- Pca2_1 ZrO$_{2}$ (011) slab in vacuum (4 cation layers), polar axis along c, 3 H$_{2}$O adsorbed on each surface and 1 H⁺ transferred from the positive to the negative surface per 38 Å² cell: r2SCAN+rVV10 (remark: not checked against measurements) surface stress component parallel to the 5.27 Å lattice vector (positive = tensile) -0.43 N/m, surface stress σ$_{s}$ perpendicular to the 5.27 Å cell vector (negative if compressive) 1.28 N/m, magnitude of the surface shear stress along the 5.27 Å cell edge 0.05 N/m